At the transition-state theory on ωB97M-V//r2SCAN+rVV10 level, the reaction N-H* + Ru(EtCp)2 → N-Ru(EtCp)* + EtCpH (Ru(EtCp)2 = bis(ethylcyclopentadienyl)ruthenium) at a full inhibitor layer of butanoic acid (bound by nPrCOOH + NH2* → C4H7O2* + NH3; 4.3 per nm²) on non-crystalline Si3N4 with 4.3 surface NH2 and 4.3 surface NH per square nanometer (1.16 nm² supercell, gas pressure 10 Pa) (remark: not checked against measurements; from a constrained structure, not a true saddle; its edge-sharing tetrahedra may be unusually reactive; one patch of a glass that a learned potential made; the slab has a lower form; with estimated vibrations) shows an Arrhenius activation energy referenced to the adsorbed state at 250 °C of 6.41 eV, a log k (base 10, k in s⁻¹) for the surface reaction from the adsorbed state at 250 °C of -48.8 and a log10 of the reactive sticking coefficient at 250 °C of -58.7.